Computed values

According to HSE06, a gallium dangling bond back-bonded to three nitrogen atoms near the interface of SiO2 on polar Al0.25Ga0.75N faces (0.6 Å into the Al0.25Ga0.75N from interface 1, the metal face, (0001), of Al0.25Ga0.75N against SiO2, total charge 0, reaction: Ga-H + HF → Ga-F + H2) (remark: one path at one site in one model; may include a change elsewhere in the stack; not checked against measurements) has a reaction energy from separated reactants to separated products of -0.55 eV.
At the r2SCAN+rVV10 level, a Si dangling bond (backed by two Si and one O) near the interface of HfO2/nitrided SiO2 on Si(001) (0.4 Å into the Si from interface 1, the upper (001) face of Si against SiO2, total charge 0, reaction: Si• + H2 → Si-H + H) (remark: one path at one site in one model; the same calculation in HSE06 missed its lab check) shows a reaction energy from separated reactants to separated products of 1.00 eV.
According to LC-ωPBE, a Ge dangling bond (backed by two Ge and one O) near the interface of GeO2 on Ge(001) (0.9 Å into the Ge from interface 1, total charge 0, reaction: Ge• + H2 → Ge-H + H) (remark: one path at one site in one model; not checked against measurements) has a reaction energy from separated reactants to separated products of 1.35 eV.
According to LC-ωPBE, a Si dangling bond (backed by three C) near the interface of SiO2 on the polar faces of 4H-SiC (0.8 Å into the 4H-SiC from interface 1, the Si face, (0001), of 4H-SiC against SiO2, total charge 0, reaction: Si• + HF → Si-F + H) (remark: one path at one site in one model; not checked against measurements) has a reaction energy from separated reactants to separated products of -0.06 eV.
At the HSE06 level, a Si dangling bond back-bonded to three Si atoms near the SiO2/Si(001) interface (model 3) (0.8 Å into the Si from interface 2, total charge 0, reaction: Si• + HCl → Si-Cl + H) (remark: one path at one site in one model; may include a change elsewhere in the stack; not checked against measurements) shows a reaction energy from separated reactants to separated products of 1.27 eV.
At the HISS level, a threefold-coordinated Ga with a dangling bond, bonded to two As and one O, near the interface of Al2O3 on the Ga-terminated GaAs(001) surface (0.5 Å into the GaAs from interface 2, the lower cation-terminated (001) face of GaAs against Al2O3, total charge 0, reaction: Ga• + HCl → Ga-Cl + H) (remark: one path at one site in one model; an end point may not be fully relaxed; may include a change elsewhere in the stack; not checked against measurements) shows a reaction energy from separated reactants to separated products of 0.71 eV.
According to RPBE, Si DB with N_2O backbonding near the Si2N2O/Si(001) interface (3.5 Å into the amorphous Si2N2O from interface 1, total charge 0, reaction: Si• + HF → Si-F + H) (remark: one path at one site in one model; an end point may not be fully relaxed; not checked against measurements) has a reaction energy from separated reactants to separated products of -0.22 eV.
According to HSE06, a dangling bond on a Si atom bonded to three O atoms, near the interface of nitrided SiO2 on Si0.75Ge0.25(110) strained to Si (6.1 Å into the amorphous SiO2 from interface 1, total charge 0, reaction: Si• + HF → Si-F + H) (remark: one path at one site in one model; not checked against measurements) has a reaction energy from separated reactants to separated products of -0.97 eV.
At the HSE06 level, an As3≡Ga• dangling bond near the Al2O3/In0.5Ga0.5As(110) interface (1.2 Å into the In0.5Ga0.5As from interface 1, the upper (110) face of In0.5Ga0.5As against Al2O3, total charge 0, reaction: Ga• + H2 → Ga-H + H) (remark: one path at one site in one model; not checked against measurements) shows a reaction energy from separated reactants to separated products of 1.61 eV.
According to HISS, a Si dangling bond (backed by one Ge, one O and one Si) near the interface of HfO2/SiO2 on Si0.5Ge0.5(001) strained to Si (0.7 Å into the Si0.5Ge0.5 from interface 1, the upper (001) face of Si0.5Ge0.5 against SiO2, total charge 0, reaction: Si• + HCl → Si-Cl + H) (remark: one path at one site in one model; not checked against measurements) has a reaction energy from separated reactants to separated products of 0.62 eV.
According to r2SCAN+rVV10, Si DB with Si_2O backbonding near the Al2O3/Si(001) interface (0.6 Å into the Si from interface 1, the upper (001) face of Si against Al2O3, total charge 0, reaction: Si• + HCl → Si-Cl + H) (remark: one path at one site in one model; not checked against measurements) has a reaction energy from separated reactants to separated products of 0.76 eV.
According to r2SCAN, Si DB with Si_2O backbonding near the HfO2/Si(001) interface (0.4 Å into the Si from interface 1, the upper (001) face of Si against HfO2, total charge 0, reaction: Si• + HF → Si-F + H) (remark: one path at one site in one model; an end point may not be fully relaxed; not checked against measurements) has a reaction energy from separated reactants to separated products of -0.24 eV.